Crystal & Case & Method & Remark & Ionization potential [eV] \\
\hline
InGaSeTe & sheet, -1.2% biaxial strain in its plane & DFT (LDA) & doubtful & 4.91 \\
manganese(II) bromide (MnBr2) & sheet & DFT-PBE & not the ground state & 5.83 \\
hafnium disulfide (HfS2) & sheet, +2% uniaxial strain along a shortest lattice vector & DFT-PBE & - & 6.42 \\
Bi4SeTe5 & sheet, +1% uniaxial strain along a shortest lattice vector & DFT-PBE & doubtful & 5.65 \\
GeS & sheet & LAK & doubtful & 6.84 \\
molybdenum tungsten telluride (MoWTe4) & sheet, +0.75% biaxial strain in its plane & HSE06@PBE & - & 4.92 \\
SnPtS4 & sheet, +1% uniaxial strain along a shortest lattice vector & BLYP & - & 6.06 \\
Sn2PtS4Se2 & sheet, -1.6% biaxial strain in its plane & DFT-PBE & - & 6.15 \\
SnSb2S2Te2 & sheet, +1% biaxial strain in its plane & DFT-PBE & doubtful: the k-points may have missed a band edge, or a crossing of bands & 5.19 \\
ScGe2SbS5 & sheet & hybrid DFT (HSE06) & doubtful: the run may have ended in a false, metastable or unconverged electronic or spin state & 6.68 \\
calcium iodide (CaI2) & sheet & PBE+D3(BJ) & - & 6.66 \\
gallium nitride (GaN) & sheet & MS2 & - & 5.44 \\
In2ClBr & sheet, +3% biaxial strain in its plane & DFT (r2SCAN) & doubtful & 5.38 \\
zinc chloride (ZnCl2) & sheet, -2% biaxial strain in its plane & r2SCAN+D3(BJ) & - & 7.99 \\
Sn2S3Se & sheet, +2% biaxial strain in its plane & DFT-PBE & doubtful & 6.26 \\
Sn2PtSSe5 & sheet, +3% biaxial strain in its plane & DFT (LDA) & doubtful & 6.13 \\